According to PBEsol+SOC, YMnNiGe2 (I-4m2) has a magnetic moment of 0.6 μB/atom. According to PBEsol+SOC, TaTiCo6 (I4mm) has a magnetic moment of 0.6 μB/atom. At the LDA level, neptunium trihydride (P-3m1, no. 164) (+3.6% biaxial strain in the (0001) plane) shows a magnetic moment of 0.0 μB/atom. According to PBEsol, In2CuTiS4 (Amm2) (on the lattice of In2CuMnS4) has a magnetic moment of 0.1 μB/atom. According to LDA, Pt7Co (I4/mmm) (on the lattice of Rh7Co) has a magnetic moment of 0.0 μB/atom. At the LDA level, CrCo7 (P-6m2, no. 187) (remark: doubtful) shows a magnetic moment of 0.8 μB/atom. At the LAK level, Ta2TiWCo8 (P-4m2) (at 4 GPa) (remark: doubtful) shows a magnetic moment of 1.1 μB/atom. At the PBEsol level, cubic perovskite samarium nickelate shows a magnetic moment of 0.9 μB/atom. According to LDA, TaNb2Co8Al (R3m, no. 160) (spins ferromagnetic) (remark: doubtful) has a magnetic moment of 0.0 μB/atom. According to r²SCAN, IrCo6Pt5 (Cmmm, no. 65) has a magnetic moment of 1.3 μB/atom. According to PBEsol, NbVBr6 (Fm-3m, no. 225) (at 1 GPa) has a magnetic moment of 0.2 μB/atom. At the r²SCAN level, Pt5PdCo6 (Immm, no. 71) (+2.4% biaxial strain in the (001) plane, other dimensions held) shows a magnetic moment of 1.2 μB/atom. According to PBEsol, MnFe3 (R-3m, no. 166) (+2.4% uniaxial strain along [0001], other dimensions held) has a magnetic moment of 1.8 μB/atom. According to r²SCAN, Co2PdGeSi2 (P4/mmm) (at 3 GPa) has a magnetic moment of 0.3 μB/atom. At the HSE06 level, Ti2Mo5Co (Pmmm, no. 47) (+3% uniaxial strain along [100]) shows a magnetic moment of 0.2 μB/atom. Measurements on FeNi3 (Cu3Au type, Pm-3m) find a saturation moment per atom of 1.2 μB (0 K, ordered state). According to r²SCAN, FeNi3 (I4/mmm) (remark: not the ground state; doubtful) has a magnetic moment of 0.2 μB/atom.